Ti3SbH [#221], (111) facet | r2SCAN meta-GGA | work function 4.0 eV
Ni3ThB [#74], (013) facet, spin-unpolarized | r²SCAN+rVV10 | work function 4.1 eV
Ho2NBr2 [R-3m], (0001) surface | r²SCAN+rVV10 | work function 4.1 eV
Nb3C [#59], (031) facet | r2SCAN meta-GGA | work function 3.8 eV